formula  system  method  remark  O 1s final-state shift vs. the substrate line [eV]
(0001)-oriented wurtzite-phase ZnO, surface-hydroxylated to 5.6 bridging OH groups/nm²  surface O atom (bonded to 2 H and Zn; donating an H bond to Cl, donating an H bond to O; 0.7 Å above the adsorbate-free surface's top heavy atom) beside reacted SiHCl3 (split into Cl2HSi (on O) and Cl (on Zn)), at a coverage of 0.92/nm²  r²SCAN ΔSCF on r²SCAN+rVV10 geometries  its lab check passed, but had no case like this; the slab has an unscreened polarization field; other products may be lower  1.84